According to HSE06 on r2SCAN geometries, an In atom (neighbours O at 2.07, 2.08, 2.15, 2.19 and 2.30 Å; nearest metal Ga at 3.04 Å; 4.04 Å from the defect) at an O vacancy (charge +1; the missing O was bonded to 1 In, 1 Ga and 1 Zn; nearest metals Ga at 1.9 Å, In at 2.1 Å, Zn at 2.2 Å, Ga at 3.6 Å and Ga at 3.7 Å) in a-InGaZnO4 model prepared by cooling at 3 K/ps (remark: a learned potential made the glass; this form is never the stable one in HSE06) has a s-orbital spin population in the atom's PAW sphere of 0.002 electrons, a l = 1 projected spin population in the atom's PAW augmentation sphere of 0.000 electrons and a local d spin magnetization in the PAW sphere of 0.000 electrons.